Calculations on MgPdIr2O6 (space group #65) with r²SCAN yield an occupation n_4d per Pd atom of 8.5, a mean energy of the filled palladium 4d states measured from the Fermi level of -2.66 eV, an occupation n_5d per Ir atom of 6.7, a mean energy of the filled iridium 5d states measured from the Fermi level of -3.20 eV, an occupation n_2p per O atom of 5.0 and a mean energy of the filled oxygen 2p states measured from the Fermi level of -4.86 eV.